{"compound": "Sn3Zr3C4Ge2", "space_group": "P3m1", "method": "LDA", "density of states within about 0.4 eV of the Fermi energy [states/eV per atom]": 0.347}
{"compound": "Pd2Ge", "space_group": "Pnma", "system": "on the lattice of Ni2Ge", "method": "SCAN", "density of states within about 0.4 eV of the Fermi energy [states/eV per atom]": 0.263}
{"compound": "magnetite (Fe3O4)", "system": "+1.6% biaxial strain in (001), no Poisson relaxation", "method": "GGA-PBEsol", "density of states within about 0.4 eV of the Fermi energy [states/eV per atom]": 0.461, "maximum site-projected spin moment [μ_B]": 3.392, "strain-induced change in total energy [meV/atom]": 6.386, "average in-plane stress (σxx + σyy)/2 (tensile > 0) [GPa]": 6.073, "lab value": "unstrained Fe3O4 (Fd-3m): ordered moment = 3.82 μB (for Fe, A site, polarized neutron diffraction)"}
{"compound": "YMn2GeC", "space_group": "Cmcm", "system": "NM calculation", "method": "optB86b-vdW", "density of states within about 0.4 eV of the Fermi energy [states/eV per atom]": 0.966}
{"compound": "TiW2NbO8", "space_group": "Pmmm", "system": "+3% uniaxial strain along [010]", "method": "GGA-PBEsol", "density of states within about 0.4 eV of the Fermi energy [states/eV per atom]": 0.465, "strain-induced change in total energy [meV/atom]": 14.73, "σ (uniaxial, tension positive) [GPa]": 14.61}
{"compound": "CaMg4Y", "space_group": "P-6m2", "system": "-1.6% biaxial strain in the (0001) plane", "method": "r²SCAN", "density of states within about 0.4 eV of the Fermi energy [states/eV per atom]": 0.713}
{"compound": "WSiC2", "space_group": "P3m1", "system": "P3m1 order with 12% unlike pairs", "method": "rev-vdW-DF2", "density of states within about 0.4 eV of the Fermi energy [states/eV per atom]": 0.339}
{"compound": "ZrNb2N3", "space_group": "P-62m", "system": "with the lattice vectors of TaNb2N3", "method": "optB88-vdW", "density of states within about 0.4 eV of the Fermi energy [states/eV per atom]": 0.323}
{"compound": "AuAg9InSn", "space_group": "P4mm", "system": "+2% uniaxial strain along [001]", "method": "GGA-PBE", "density of states within about 0.4 eV of the Fermi energy [states/eV per atom]": 0.298, "strain-induced change in total energy [meV/atom]": 1.315, "σ (uniaxial, tension positive) [GPa]": 0.737}
{"compound": "Hf6C5", "space_group": "C2/m", "system": "(001) biaxial strain, ε = +0.8%", "method": "GGA-PBEsol", "density of states within about 0.4 eV of the Fermi energy [states/eV per atom]": 0.232, "strain-induced change in total energy [meV/atom]": 2.133, "average in-plane stress (σxx + σyy)/2 (tensile > 0) [GPa]": 3.613}
{"compound": "SbB7N8", "space_group": "Amm2", "method": "rev-vdW-DF2", "remark": "doubtful", "density of states within about 0.4 eV of the Fermi energy [states/eV per atom]": 0.186}
{"compound": "ZrGeH2", "space_group": "Pmm2", "method": "TPSS", "density of states within about 0.4 eV of the Fermi energy [states/eV per atom]": 0.370}
{"compound": "Y2CoZn4Pb4", "space_group": "Pmm2", "method": "LDA", "density of states within about 0.4 eV of the Fermi energy [states/eV per atom]": 0.503}
{"compound": "HfZr3Au6In6", "space_group": "I-42m", "system": "-1.6% biaxial strain in the (001) plane", "method": "r²SCAN", "density of states within about 0.4 eV of the Fermi energy [states/eV per atom]": 0.587, "average in-plane stress (σxx + σyy)/2 (tensile > 0) [GPa]": -2.697}
{"compound": "Co3C", "space_group": "Pnma", "method": "r²SCAN", "density of states within about 0.4 eV of the Fermi energy [states/eV per atom]": 0.864, "spin polarisation of the electronic states near the Fermi level [%]": -60.60, "maximum site-projected spin moment [μ_B]": 1.368}
{"compound": "Co3Pt3Al2", "space_group": "Fmmm", "system": "no spin", "method": "r²SCAN", "density of states within about 0.4 eV of the Fermi energy [states/eV per atom]": 1.040}
{"compound": "WSi2C3", "space_group": "P3m1", "method": "GGA-PBEsol", "remark": "doubtful: the average over energy may be far from the value at the Fermi level itself, and can even change the other way", "density of states within about 0.4 eV of the Fermi energy [states/eV per atom]": 0.302}
{"compound": "Cr3Se4", "space_group": "C2/m", "system": "NM calculation", "method": "revTPSS", "density of states within about 0.4 eV of the Fermi energy [states/eV per atom]": 0.907, "E − E(FM start) [meV per Cr atom]": 502.8}
{"compound": "LiNbSe3", "space_group": "C2/c", "method": "GGA-PBE", "density of states within about 0.4 eV of the Fermi energy [states/eV per atom]": 0.290}
{"compound": "MgMn4O8", "space_group": "F-43m", "method": "GGA-PBE", "density of states within about 0.4 eV of the Fermi energy [states/eV per atom]": 0.362, "spin polarisation of the electronic states near the Fermi level [%]": -88.34, "maximum site-projected spin moment [μ_B]": 2.378}
{"compound": "Ge8Si7C", "space_group": "Cm", "method": "GGA-PBE", "density of states within about 0.4 eV of the Fermi energy [states/eV per atom]": 0.074}
{"compound": "RuCo2NiSi8", "space_group": "P4/mmm", "method": "LDA", "density of states within about 0.4 eV of the Fermi energy [states/eV per atom]": 0.360}
{"compound": "Rh2Al5", "space_group": "P63/mmc", "system": "+1.5% biaxial strain in (10-10), no Poisson relaxation", "method": "GGA-PBEsol", "density of states within about 0.4 eV of the Fermi energy [states/eV per atom]": 0.180, "strain-induced change in total energy [meV/atom]": 6.939, "average in-plane stress (σxx + σyy)/2 (tensile > 0) [GPa]": 4.770}
{"compound": "Cu6B2C3O3", "space_group": "Pmm2", "method": "LDA", "density of states within about 0.4 eV of the Fermi energy [states/eV per atom]": 0.302}
{"compound": "TaSnPt2Te8", "space_group": "P2/m", "method": "r2SCAN+D3(BJ)", "density of states within about 0.4 eV of the Fermi energy [states/eV per atom]": 0.513}
{"compound": "Pb6Ge5Sn", "space_group": "P3m1", "method": "LDA", "density of states within about 0.4 eV of the Fermi energy [states/eV per atom]": 0.512}
{"compound": "Nb2MoVO8", "space_group": "Pm", "system": "+2% [100] uniaxial strain, lateral dimensions fixed", "method": "GGA-PBEsol", "density of states within about 0.4 eV of the Fermi energy [states/eV per atom]": 0.515, "spin polarisation of the electronic states near the Fermi level [%]": 18.15, "maximum site-projected spin moment [μ_B]": 1.401, "strain-induced change in total energy [meV/atom]": 4.109, "σ (uniaxial, tension positive) [GPa]": 6.492}
{"compound": "HfMoN2", "space_group": "P-6", "method": "WC", "density of states within about 0.4 eV of the Fermi energy [states/eV per atom]": 0.192}
{"compound": "AuFeSe2", "space_group": "Amm2", "method": "RPBE", "density of states within about 0.4 eV of the Fermi energy [states/eV per atom]": 0.546, "spin polarisation of the electronic states near the Fermi level [%]": -43.63, "maximum site-projected spin moment [μ_B]": 2.925}
{"compound": "Mo6SbSe8", "space_group": "R-3", "method": "GGA-PBE", "density of states within about 0.4 eV of the Fermi energy [states/eV per atom]": 0.424}
{"compound": "Ru3RhCo2Al6", "space_group": "Cm", "system": "-3.6% biaxial strain in the (001) plane, other dimensions held", "method": "GGA-PBE", "remark": "doubtful", "density of states within about 0.4 eV of the Fermi energy [states/eV per atom]": 0.438}
{"compound": "TaNbN2", "space_group": "P2/m", "method": "GGA-PBEsol", "density of states within about 0.4 eV of the Fermi energy [states/eV per atom]": 0.419}